| Formula | Space group | Case | Functional | Result |
|---|---|---|---|---|
| Sc8C3Se4O | R-3m | - | PBEsol | density of states within about 0.4 eV of the Fermi level 0.280 states/eV per atom |
| Sn2Ni4SeS5 | Cm | - | PBEsol | bulk modulus 70 GPa |
| Pd7AgSe2 | I4/mmm | neutral Pd monovacancy (11-fold site), periodic cell with 30 atoms | r2SCAN | density of states within about 0.4 eV of the Fermi level 0.629 states/eV per atom |
| PbZrO3 | Imma | - | r²SCAN+rVV10 | theoretical widest gap near the Fermi level 2.499 eV; theoretical gap between filled and empty levels 2.499 eV |